| compound | functional | remark | high-frequency dielectric constant ε∞ | static dielectric constant |
|---|---|---|---|---|
| glassy Si0.49Al0.34Ca0.17Ox | r²SCAN+rVV10 | a learned potential made the glass | 2.49 | 6.40 |